Calculated properties

Q: What does r²SCAN give for Ni₄Ag₅ (I4/mmm, No. 139)?
A: The formation energy from the elements is 0.2 eV/atom.

Task: estimate the HSE06 result for CoPS (cobalt phosphosulphide) (P2₁/c, No. 14).
Answer: V/N 13 Å³/atom

Q: What does r²SCAN give for NbV₅ (Cmmm, No. 65) ((001) plane strained biaxially by -0.5%)?
A: The maximum distance from Nb to its first-shell neighbors is 3.081 angstrom and the lattice strain Δd/d_0 of the (001) planes is 0.515 %.

Q: What does HSE06 give for HgAt (Fm3̄m, No. 225)?
A: The mean density of states in a window of roughly ±0.2 eV centred on E_F is 0.562 states/eV per atom and the ⟨v_F⟩ is 7.532 10⁵ m/s.

Task: estimate the TPSS result for Rb₃RhH₆ (Fm3̄m, No. 225).
Answer: electron band mass 0.56 m₀

Q: What does PBEsol give for Y₅SiSe₄ (I4/m, No. 87) (remark: without LO-TO splitting)?
A: The highest-frequency Γ mode without LO–TO splitting is 324 cm^-1.

Task: estimate the MACE-MPA-0 (machine-learned potential) result for Mg₄Hg₂SeTe₅ (Cm, No. 8).
Answer: formation energy from the elements -0.7 eV/atom

Q: What does HSE06 give for LaTaO₄ (lanthanum orthotantalate) (I4₁/a, No. 88) (at 20 GPa)?
A: The calculated minimum direct band gap is 6.228 eV.

Q: What does LDA give for Ga₂Al₄N₃As₃ (P3m1, No. 156) (remark: doubtful: it includes the strain energy of another functional's geometry)?
A: The formation energy from the elements is -0.5 eV/atom.

Task: estimate the r²SCAN result for NbRh₂ (Fd3̄m, No. 227) (lattice fixed to that of NbCo₂).
Answer: Voigt-Reuss-Hill Poisson ratio ν_VRH 0.343, polycrystalline longitudinal sound velocity 8.319 km s⁻¹, transverse sound velocity v_t of the polycrystalline aggregate 4.064 km s⁻¹ and Debye temperature (elastic) 587.5 K

Q: What does PET-OMat-S (machine-learned potential) give for Na₂SrSiSe₄ (I4̄2m, No. 121) (remark: without LO-TO splitting)?
A: The highest-frequency Γ mode without LO–TO splitting is 391 cm^-1.

Task: estimate the LDA result for Ti₂Co₃NiSiGe₃ (P1, No. 1) (uniaxially strained by +1% along [100]).
Answer: mean density of states in a window of roughly ±0.2 eV centred on E_F 0.792 states/eV per atom

Task: estimate the HSE06+D3 result for C₄H₄Cl₂ (P1̄, No. 2) (at 3 GPa).
Answer: calculated minimum direct band gap 3.281 eV

Task: estimate the MACE-MPA-0 (machine-learned potential) result for NbCo₂Cu (I4/mmm, No. 139).
Answer: V/N 13 Å³/atom

Task: estimate the TM result for BaSrCo₄P₈ (P4/mmm, No. 123) ((001) plane strained biaxially by +3%).
Answer: R(589 nm) 44.29 %, refractive index at 589 nm 3.144, imaginary part of the refractive index at 589 nm 2.324, refractive index at 193 nm 2.012 and imaginary part of the refractive index at 193 nm 2.000

Task: estimate the PBEsol result for double perovskite Ba₂MgMoO₆.
Answer: absorption edge at α = 10 μm⁻¹ 2.798 eV, R(589 nm) 19.88 %, refractive index at 589 nm 2.609, imaginary part of the refractive index at 589 nm 0.001, refractive index at 193 nm 2.510 and imaginary part of the refractive index at 193 nm 0.211

Task: estimate the B1WC result for Pb₂CdZnSe₄ (Pm, No. 6).
Answer: calculated minimum direct band gap 2.460 eV

Task: estimate the PBEsol+D3(BJ)-ATM result for Nb₂AlN (P6₃/mmc, No. 194) ((101̄0) plane strained biaxially by -1.2%).
Answer: mean density of states in a window of roughly ±0.2 eV centred on E_F 0.273 states/eV per atom

Task: estimate the HSE03 result for U2Mo (I4/mmm).
Answer: calculated bandgap 0.0 eV

Task: estimate the r²SCAN result for Mg2Pb5S5Se2 (Cm).
Answer: shortest Se–neighbor distance in the first coordination shell 2.821 angstrom and maximum distance from Se to its first-shell neighbors 3.256 angstrom

Task: estimate the r²SCAN result for Ca₂IrInO₆ (C2/m, No. 12).
Answer: calculated bandgap 0.0 eV

Task: estimate the PBEsol+D3(BJ)+U result for CdZnSeTe (Pmm2, No. 25).
Answer: incompressibility 56 GPa

Task: estimate the PBEsol result for ScZr₂NbC₄ (Imma, No. 74).
Answer: formation energy from the elements -0.8 eV/atom

Q: What does r²SCAN give for Rb₄TaNb₃N₈ (P4̄, No. 81) (lattice fixed to that of K₄TaNb₃N₈)?
A: The directional harmonic mean hole mass ⟨1/m_h*⟩⁻¹ is 0.776 m₀ and the median of the optical transition energies is 5.620 eV.